r2SCAN+rVV10 run on polar o-phase (Pca21) Hf0.5Zr0.5O2(001) with RuAl(110) top and bottom contacts shorted together, 8 cation planes thick, ordered alloy, CsCl-type RuAl strained to fit the film, abrupt single-domain model, polarization counted from cubic fluorite, with 1/2 O removed and 1/2 N added for each outermost cation at its top interface, polarized away from the top interface, at the interface that the polarization points toward (remark: not checked against measurements; the film reconstructed here) finished: number of contacts per unit area between film Zr and electrode Al atoms = 6.3 per nm², closest Zr(film)···Al(electrode) contact = 2.79 angstrom, average Zr(film)–Al(electrode) bond length = 3.04 angstrom, number of contacts per unit area between film Hf and electrode Al atoms = 6.3 per nm², closest Hf(film)···Al(electrode) contact = 2.82 angstrom, average Hf(film)–Al(electrode) bond length = 3.18 angstrom